Calculated properties

Q: What does r2SCAN, from the optical spectrum give for TiVSiC [P-3m1]?
A: The intraband plasma frequency is 3.99 eV.